Calculated properties

At the DFT (PBEsol) level, Si-site Hf in zinc-blende Ge₀.₅Si₀.₅ (F4̄3m) (ordered cell, neutral defect) (remark: from a small supercell, whose images affect the defect strongly) shows a d_Hf–Ge (4 nearest Ge) of 2.58 angstrom and a force constant k of the Hf–Ge stretch (4 nearest Ge atoms) of 8.8 eV/Å².